Calculated properties

gaseous IrClBr2⁻, doublet, anion of: dibromochloroiridium; PBE0-D3(BJ)//ωB97X-D3(BJ) (remark: a ground state's spin is unsure); electronic energy of the quartet relative to the doublet 0.06 eV
gaseous Ru(CO)⁻, doublet, anion of: carbonylruthenium; r²SCAN-D4//ωB97X-D3(BJ); electronic energy of the quartet relative to the doublet 0.49 eV
gaseous IrOBr⁺, doublet, cation of: bromooxoiridium; PBE0-D3(BJ)//ωB97X-D3(BJ); electronic energy of the quartet relative to the doublet 0.21 eV
gaseous ZrHCl⁻, doublet, anion of: chlorohydridozirconium; r²SCAN-D4//ωB97X-D3(BJ); electronic energy of the quartet relative to the doublet 0.00 eV
gaseous Ru(N2)⁻, doublet, anion of: (dinitrogen)ruthenium; ωB97M-V//ωB97X-D3(BJ) (remark: spin-contaminated); electronic energy of the quartet relative to the doublet 0.33 eV
gaseous TaCl2(NH2)⁻, doublet, anion of: amidodichlorotantalum; PBE0-D3(BJ)//ωB97X-D3(BJ) (remark: a ground state's spin is unsure); electronic energy of the quartet relative to the doublet -0.06 eV
gaseous ZrHF⁻, doublet, anion of: fluorohydridozirconium; B2GP-PLYP-D3(BJ)//ωB97X-D3(BJ) (remark: spin-contaminated); electronic energy of the quartet relative to the doublet 0.28 eV
gaseous RuOBr2⁺, doublet, cation of: dibromooxoruthenium; r²SCAN-D4//ωB97X-D3(BJ); electronic energy of the quartet relative to the doublet 0.16 eV
gaseous WF3Cl⁻, doublet, anion of: chlorotrifluorotungsten; PBE0-D3(BJ)//ωB97X-D3(BJ); electronic energy of the quartet relative to the doublet -0.01 eV
gaseous RuHF3⁺, doublet, cation of: trifluorohydridoruthenium; r²SCAN-D4//ωB97X-D3(BJ); electronic energy of the quartet relative to the doublet 0.28 eV